Computed values

[r2SCAN] GaSi3P (space group Pmn21): highest hole effective mass in any crystal direction = 0.47 mₑ, energy separation between the highest and second-highest valence bands at the VBM k-point = 0.00 eV, mean effective mass m* of the heavier charge carrier = 0.43 mₑ
[r2SCAN] ordered In0.5Ga0.5Se0.5S0.5 (space group P63mc): highest hole effective mass in any crystal direction = 1.88 mₑ, energy separation between the highest and second-highest valence bands at the VBM k-point = 1.25 eV, smallest splitting between the lowest and next conduction bands near the conduction band minimum = 0.76 eV, smallest energy separation to the next band among states near the valence band maximum = 1.03 eV, average intralayer effective mass of electrons at the r²SCAN level = 0.17 mₑ
[r2SCAN] MgAl2Te4 (space group R-3m) (remark: or more): highest hole effective mass in any crystal direction = 50 mₑ
[r²SCAN+rVV10] Na3PS4 (space group I-43m): highest hole effective mass in any crystal direction = 1.29 mₑ, energy separation between the highest and second-highest valence bands at the VBM k-point = 0.00 eV, minimum direct CB1–CB2 splitting near the CBM = 1.94 eV, smallest energy separation to the next band among states near the valence band maximum = 0.00 eV
[r2SCAN] rutile-type ZrO2: highest hole effective mass in any crystal direction = 2.08 mₑ, energy separation between the highest and second-highest valence bands at the VBM k-point = 0.55 eV, smallest splitting between the lowest and next conduction bands near the conduction band minimum = 0.00 eV, smallest energy separation to the next band among states near the valence band maximum = 0.53 eV
[r²SCAN+rVV10] NaCdAs (space group Pnma): highest hole effective mass in any crystal direction = 0.84 mₑ, energy separation between the highest and second-highest valence bands at the VBM k-point = 0.00 eV, smallest splitting between the lowest and next conduction bands near the conduction band minimum = 0.53 eV, smallest energy separation to the next band among states near the valence band maximum = 0.00 eV, mean effective mass m* of the heavier charge carrier = 0.63 mₑ
[r²SCAN+rVV10] Ge4As2Te7 (space group R-3m): highest hole effective mass in any crystal direction = 3.73 mₑ, energy separation between the highest and second-highest valence bands at the VBM k-point = 0.53 eV, smallest splitting between the lowest and next conduction bands near the conduction band minimum = 0.00 eV, smallest energy separation to the next band among states near the valence band maximum = 0.31 eV, mean effective mass m* of the heavier charge carrier = 0.16 mₑ
[r2SCAN] SmMnSbO (space group P4/nmm): highest hole effective mass in any crystal direction = 14.5 mₑ, energy separation between the highest and second-highest valence bands at the VBM k-point = 0.00 eV, smallest splitting between the lowest and next conduction bands near the conduction band minimum = 0.00 eV, smallest energy separation to the next band among states near the valence band maximum = 0.00 eV, energy separation between the CBM and the opposite-spin conduction band edge = 0.00 eV, energy separation between the VBM and the opposite-spin valence band edge = 0.00 eV
[r²SCAN+rVV10] chalcopyrite ZnSiAs2: highest hole effective mass in any crystal direction = 0.39 mₑ, energy separation between the highest and second-highest valence bands at the VBM k-point = 0.13 eV, smallest splitting between the lowest and next conduction bands near the conduction band minimum = 0.16 eV, smallest energy separation to the next band among states near the valence band maximum = 0.06 eV, energy separation between the CBM and the opposite-spin conduction band edge = 0.00 eV, energy separation between the VBM and the opposite-spin valence band edge = 0.00 eV
[r2SCAN] TlAlO2 (space group I-42d): highest hole effective mass in any crystal direction = 5.44 mₑ, energy separation between the highest and second-highest valence bands at the VBM k-point = 0.52 eV, smallest splitting between the lowest and next conduction bands near the conduction band minimum = 1.10 eV, smallest energy separation to the next band among states near the valence band maximum = 0.37 eV
[r2SCAN] SnSe (space group Ama2): highest hole effective mass in any crystal direction = 1.62 mₑ, energy separation between the highest and second-highest valence bands at the VBM k-point = 1.26 eV, smallest splitting between the lowest and next conduction bands near the conduction band minimum = 2.25 eV, smallest energy separation to the next band among states near the valence band maximum = 0.69 eV, mean effective mass m* of the heavier charge carrier = 0.30 mₑ; vs lab value: SnSe (orthorhombic, Pnma): hole mass = 0.15 m_e (density-of-states)
[r²SCAN+rVV10] Sr4Bi2O (space group I4mm): highest hole effective mass in any crystal direction = 1.64 mₑ, energy separation between the highest and second-highest valence bands at the VBM k-point = 0.00 eV, smallest splitting between the lowest and next conduction bands near the conduction band minimum = 0.26 eV, smallest energy separation to the next band among states near the valence band maximum = 0.00 eV, mean effective mass m* of the heavier charge carrier = 0.39 mₑ
[r²SCAN+rVV10] α-GeTe (space group R3m): highest hole effective mass in any crystal direction = 0.21 mₑ, energy separation between the highest and second-highest valence bands at the VBM k-point = 1.61 eV, smallest splitting between the lowest and next conduction bands near the conduction band minimum = 0.23 eV, smallest energy separation to the next band among states near the valence band maximum = 1.48 eV, m*_max (electrons and holes, all directions) = 0.32 mₑ; vs lab value: hole mass = 0.3 m_e (2e+20 carriers per cm³, density-of-states)
[r2SCAN] ThOS (space group P4/nmm): highest hole effective mass in any crystal direction = 0.98 mₑ, valence-band DOS effective mass = 1.37 mₑ, energy separation between the highest and second-highest valence bands at the VBM k-point = 0.02 eV, smallest energy separation to the next band among states near the valence band maximum = 0.00 eV
[r2SCAN] MgMnSeS (space group Pna21): highest hole effective mass in any crystal direction = 3.57 mₑ, energy separation between the highest and second-highest valence bands at the VBM k-point = 0.23 eV, smallest splitting between the lowest and next conduction bands near the conduction band minimum = 0.00 eV, smallest energy separation to the next band among states near the valence band maximum = 0.08 eV
[r²SCAN+rVV10] ordered Cd0.5Zn0.5SiSb2 (space group I-4): highest hole effective mass in any crystal direction = 0.33 mₑ, energy separation between the highest and second-highest valence bands at the VBM k-point = 0.08 eV, smallest splitting between the lowest and next conduction bands near the conduction band minimum = 0.33 eV, smallest energy separation to the next band among states near the valence band maximum = 0.02 eV, energy separation between the CBM and the opposite-spin conduction band edge = 0.00 eV, energy separation between the VBM and the opposite-spin valence band edge = 0.00 eV
[r²SCAN+rVV10] MgGa2Te4 (space group I-4): highest hole effective mass in any crystal direction = 0.83 mₑ, valence-band DOS effective mass = 2.60 mₑ, energy separation between the highest and second-highest valence bands at the VBM k-point = 0.00 eV, smallest energy separation to the next band among states near the valence band maximum = 0.00 eV
[r2SCAN] Ba8HfSn7O24 (space group P4/mmm): highest hole effective mass in any crystal direction = 2.29 mₑ, energy separation between the highest and second-highest valence bands at the VBM k-point = 0.00 eV, smallest splitting between the lowest and next conduction bands near the conduction band minimum = 2.10 eV, smallest energy separation to the next band among states near the valence band maximum = 0.00 eV, energy separation between the CBM and the opposite-spin conduction band edge = 0.00 eV, energy separation between the VBM and the opposite-spin valence band edge = 0.00 eV
[r²SCAN+rVV10] Cs2PdI6 (space group I4/mmm): highest hole effective mass in any crystal direction = 1.46 mₑ, energy separation between the highest and second-highest valence bands at the VBM k-point = 0.00 eV, smallest splitting between the lowest and next conduction bands near the conduction band minimum = 0.83 eV, smallest energy separation to the next band among states near the valence band maximum = 0.00 eV, m*_max (electrons and holes, all directions) = 1.46 mₑ, larger of the electron and hole density-of-states effective masses = 3.18 mₑ
[r²SCAN+rVV10] Ag2GaSe2I (space group Cc): highest hole effective mass in any crystal direction = 2.73 mₑ, energy separation between the highest and second-highest valence bands at the VBM k-point = 0.11 eV, smallest splitting between the lowest and next conduction bands near the conduction band minimum = 1.13 eV, smallest energy separation to the next band among states near the valence band maximum = 0.04 eV
[r²SCAN+rVV10] InAl2P3 (space group Imm2): highest hole effective mass in any crystal direction = 5.23 mₑ, energy separation between the highest and second-highest valence bands at the VBM k-point = 0.11 eV, smallest splitting between the lowest and next conduction bands near the conduction band minimum = 0.55 eV, smallest energy separation to the next band among states near the valence band maximum = 0.02 eV
[r2SCAN] Li8ThO6 (space group R-3): highest hole effective mass in any crystal direction = 3.18 mₑ, energy separation between the highest and second-highest valence bands at the VBM k-point = 0.27 eV, smallest splitting between the lowest and next conduction bands near the conduction band minimum = 0.95 eV, smallest energy separation to the next band among states near the valence band maximum = 0.13 eV
[r²SCAN+rVV10] HgI2 (space group P-3m1): highest hole effective mass in any crystal direction = 2.18 mₑ, energy separation between the highest and second-highest valence bands at the VBM k-point = 0.00 eV, smallest splitting between the lowest and next conduction bands near the conduction band minimum = 3.52 eV, smallest energy separation to the next band among states near the valence band maximum = 0.00 eV, electron effective mass averaged in the layer plane = 0.42 mₑ; vs lab value: HgI2 (phase not stated): hole mass = 1.55 m_e (along c, polaron mass, at 5 K or lower, cyclotron resonance)
[r2SCAN] MgGa2SiN4 (space group I-42m): highest hole effective mass in any crystal direction = 1.65 mₑ, energy separation between the highest and second-highest valence bands at the VBM k-point = 0.66 eV, smallest splitting between the lowest and next conduction bands near the conduction band minimum = 0.56 eV, smallest energy separation to the next band among states near the valence band maximum = 0.48 eV, energy separation between the CBM and the opposite-spin conduction band edge = 0.00 eV, energy separation between the VBM and the opposite-spin valence band edge = 0.00 eV